DFT results

Formula & Symmetry & Case & Method & Remark & Work function Φ [eV] \\
\hline
CaMgBi & - & (100) film, about 9 Å thick (on the ordered crystal's own axes), with Ba for the outermost Ca & PBEsol+D3(BJ) & doubtful & 3.17 \\
intermetallic Mo2Ru4CuAl & R-3m & (11-20) slab, 8.5 Å film & HSE06 & - & 4.83 \\
intermetallic CaLa2Ag6 & P6/mmm & (10-10) slab, 21.4 Å film & r²SCAN & - & 3.37 \\
hafnium tantalum nitride (HfTaN2) & P-3m1 & (10-10) slab, 5.2 Å film & r²SCAN+SOC & - & 4.26 \\
intermetallic LaY2Sc2 & - & (101) thin film, about 12 Å thick (on the ordered crystal's own axes), with Zr for the outermost Sc & HSE06 & - & 2.98 \\
intermetallic TaNb8 & I4/mmm & (100) slab, 14.7 Å film & HSE06 & - & 3.50 \\
intermetallic Ru3Co & P63/mmc & (0001) slab, 6.2 Å film & MS0 & - & 5.10 \\
intermetallic NbMo4 & I4/m & (101) slab, 8.6 Å film & HSE06 & - & 3.74 \\
Y2IrNi & P21/m & (100) surface, 5.2 Å film & r²SCAN & - & 2.76 \\
Co3Ni3Cu & P63/m & (10-10) surface, 11.3 Å film & mBEEF & - & 4.42 \\
intermetallic RuCuAl4 & - & (100) thin film, about 12 Å thick & TM & - & 4.30 \\
intermetallic SrNi2Ga2 & Fddd & (010) slab, 7.8 Å film & r²SCAN & - & 3.55 \\